orthorhombic WMoTe4 (Pmma, no. 51) was studied in DFT-PBE (remark: doubtful: it includes the strain energy of another functional's geometry), where its formation energy per atom equals -0.18 eV per atom.
Within DFT (r2SCAN), NbWTe4 (P-6m2) (remark: doubtful) is found to have a density of electronic states g(E) within roughly 0.4 eV on either side of the Fermi level of 0.431 states/eV per atom.